{"formula": "Al2TaZn", "sg": "I4/mmm", "xc": "DFT (PBEsol)", "remark": "without LO-TO splitting", "maximum zone-center phonon frequency (no LO-TO splitting) [cm-1]": 352}
{"formula": "MoPt2Ni2", "sg": "C2/m", "xc": "SevenNet-0 (machine-learned potential)", "remark": "doubtful: it relaxed to a cell whose proportions differ from the given one's by over 8%; without LO-TO splitting", "maximum zone-center phonon frequency (no LO-TO splitting) [cm-1]": 210}
{"formula": "B7NP6", "sg": "I-4m2", "xc": "PET-MAD-S 1.6 (machine-learned potential)", "remark": "without LO-TO splitting", "maximum zone-center phonon frequency (no LO-TO splitting) [cm-1]": 898}
{"formula": "CdHgS2", "sg": "R3m", "xc": "HSE06 hybrid DFT", "remark": "without LO-TO splitting", "maximum zone-center phonon frequency (no LO-TO splitting) [cm-1]": 294}
{"formula": "TiVS2Se2", "sg": "P-3m1", "xc": "r2SCAN+D3(BJ)", "remark": "without LO-TO splitting", "maximum zone-center phonon frequency (no LO-TO splitting) [cm-1]": 402}
{"formula": "Mo3Nb2Zr", "sg": "P4/mmm", "xc": "PET-OMAD-S (machine-learned potential)", "remark": "without LO-TO splitting", "maximum zone-center phonon frequency (no LO-TO splitting) [cm-1]": 237}
{"formula": "Ta2Si", "sg": "I4/mcm", "case": "+3% biaxial strain in the (001) plane, other dimensions held", "xc": "r2SCAN meta-GGA", "remark": "without LO-TO splitting", "maximum zone-center phonon frequency (no LO-TO splitting) [cm-1]": 421}
{"formula": "Al2SrY", "sg": "Fm-3m", "xc": "HSE06 hybrid DFT", "remark": "without LO-TO splitting", "maximum zone-center phonon frequency (no LO-TO splitting) [cm-1]": 210}
{"formula": "AuCsPbTe2", "sg": "Cmme", "xc": "HSE06 hybrid DFT", "remark": "without LO-TO splitting", "maximum zone-center phonon frequency (no LO-TO splitting) [cm-1]": 190}
{"formula": "CaCd2Cs2S4", "sg": "C2/m", "case": "fixed Cs2CaCd2Se4 cell", "xc": "r2SCAN meta-GGA", "remark": "without LO-TO splitting", "maximum zone-center phonon frequency (no LO-TO splitting) [cm-1]": 277}
{"formula": "F5FrSr2", "sg": "I4/mmm", "xc": "DFT (PBEsol)", "remark": "without LO-TO splitting", "maximum zone-center phonon frequency (no LO-TO splitting) [cm-1]": 353}
{"formula": "GeSi2Sn", "sg": "Cm", "case": "-1.5% axial strain along [010] at fixed cross-section", "xc": "GFN1-xTB (tight binding)", "remark": "without LO-TO splitting", "maximum zone-center phonon frequency (no LO-TO splitting) [cm-1]": 479}
{"formula": "CoRhVZn", "sg": "I-4m2", "case": "pressurized to 20 GPa", "xc": "DFT (PBEsol)", "remark": "without LO-TO splitting", "maximum zone-center phonon frequency (no LO-TO splitting) [cm-1]": 292}
{"formula": "Au2CuFrSe2", "sg": "C2/m", "case": "uniaxial strain ε = -2% along [010]", "xc": "r2SCAN meta-GGA", "remark": "without LO-TO splitting", "maximum zone-center phonon frequency (no LO-TO splitting) [cm-1]": 300}
{"formula": "MoNZr", "sg": "P4/nmm", "case": "pressurized to 12 GPa", "xc": "HSE06 hybrid DFT", "remark": "without LO-TO splitting", "maximum zone-center phonon frequency (no LO-TO splitting) [cm-1]": 611}
{"formula": "Na2O4Pd3", "sg": "Immm", "case": "uniaxial strain ε = +2% along [001]", "xc": "HSE06 hybrid DFT", "remark": "without LO-TO splitting", "maximum zone-center phonon frequency (no LO-TO splitting) [cm-1]": 614}